According to r2SCAN, B$_{11}$PdSi$_{4}$ [P1] (close pair) has a minimum distance between the two palladium atoms of 3.002 Å.
According to r2SCAN, PdW$_{15}$ [R-3m] (far pair) has a minimum distance between the two palladium atoms of 5.275 Å.